Simulation summary

- Cl diffusing along the Σ7 (321) grain boundary with symmetric tilt about [1̄11] in face-centred cubic Ir: r²SCAN (remark: this method missed its lab check) activation energy including any defect formation (along [-111]) 2.29 eV, activation energy including any defect formation (along [1-45]) 2.50 eV, activation energy in the easiest direction minus the bulk's -0.90 eV, activation energy in the easiest direction minus the bulk's, plus the segregation energy -2.96 eV